DFT results

At the r2SCAN meta-GGA level, La substituting for Sc in Mg2ScZn (I4/mmm) (1 in 10) shows a substitution energy E$_{sub}$ of 0.26 eV.